DFT results

## Hg2InBi5 (Cm)
r2SCAN+rVV10 results
average volume per atom: 30 A^3/atom

## LaAuSb (P6$_{3}$/mmc), (10-12)-oriented surface
r2SCAN meta-GGA results
surface energy per unit area: 0.8 J/m2

## Li$_{3}$ScHfO$_{5}$ (Cm)
HSE06 hybrid DFT results
calculated smallest direct band-gap energy E$_{g}$,dir: 6.37 eV

## FeAsP (P212121)
r2SCAN meta-GGA results
average volume per atom: 14 A^3/atom

## ZnSiN2 (Pca21), (100) surface
r2SCAN meta-GGA results
surface energy per unit area: 2.4 J/m2

## KCu$_{15}$Ga$_{16}$Te$_{32}$ (P1), ISPIN = 1
HSEsol results
calculated electronic band gap: 1.3 eV

## Bi$_{4}$Fe$_{8}$O$_{19}$ (P2/m)
r2SCAN+U results
max. atomic moment: 3.92 Bohr magnetons
volume magnetization μ$_{0M}$: 0.00 T
min(E$_{non}$-FM) − E$_{FM}$: -169 meV per magnetic atom

## Ta$_{2}$BSb (Cmcm)
r2SCAN meta-GGA results
net magnetic moment μ: 0.0 μB per atom

## AgMo$_{2}$O$_{7}$ (P2$_{1}$)
r2SCAN+U results
formation energy per atom: -1.5 eV per atom

## NaNi$_{2}$AlO$_{6}$ (Cc)
r2SCAN+U+rVV10 results
shear modulus μ: 47 GPa
Young's modulus (Y): 118 GPa

## HfSn2O6 (Pmmm), (001) surface
r2SCAN meta-GGA results
surface energy per unit area: 1.4 J/m2

## cinnabar (HgS) (P3$_{1}$21)
r2SCAN+rVV10 results
average surface energy γ$_{avg}$ of the Wulff particle: 0.37 J/m2
surface area fraction of the dominant form on the equilibrium crystal shape: 46 %
flatness of the equilibrium crystal shape: 1
equilibrium crystal shape (ECS) elongation: 1.55
sphericity of the Wulff shape: 0.89
formation energy of a 5 nm nanoparticle: -0.167 eV per atom

## IrPd$_{6}$Pt$_{18}$Cu$_{7}$ (R32)
r2SCAN meta-GGA results
net magnetic moment μ: 0.0 μB per atom

## Pd$_{2}$Pt$_{3}$Al$_{2}$ (Ibam)
r2SCAN meta-GGA results
net magnetic moment μ: 0.0 μB per atom

## ZnReO$_{3}$F$_{3}$ (Pmn2$_{1}$)
r2SCAN+rVV10 results
average volume per atom: 14 A^3/atom

## V$_{2}$Tc (P-3m1)
r2SCAN meta-GGA results
shear modulus μ: 96 GPa
Young's modulus (Y): 254 GPa

## BeZn$_{2}$ (P4/mmm)
OFR2 results
net magnetic moment μ: 0.0 μB per atom

## MnFeH4 (P1)
HSE06 hybrid DFT results
calculated electronic band gap: 2.7 eV

## CsSr2Nb3O10 (P4/mmm)
r2SCAN meta-GGA results
calculated smallest direct band-gap energy E$_{g}$,dir: 2.36 eV

## InGaO3 (R-3), ion: Cu, by: interstitial, directions: 1
a search for hops corrected in HSE06 (with a learned potential, which alone relaxed some or all structures) results
HSE06-calculated migration energy E$_{m}$ of Cu_i along the easiest route: 1.53 eV

## LaIn$_{3}$S$_{6}$ (P2$_{1}$/m), (1 0 -1)-oriented surface
r2SCAN meta-GGA results
surface energy per unit area: 0.2 J/m2

## Bi5GaSi6O21 (C2)
r2SCAN, under hydrostatic pressure results
bulk modulus under hydrostatic pressure: 98 GPa

## rock salt BaO
the study of doping limits (r2SCAN, against HSE06's band edges) results
VBM-referenced Fermi energy at the hole-doping limit: 0.24 eV
n-type Fermi-level limit below E$_{C}$: -0.81 eV

## ZrMnFe (Imma)
r2SCAN meta-GGA results
net magnetic moment μ: 1.2 μB per atom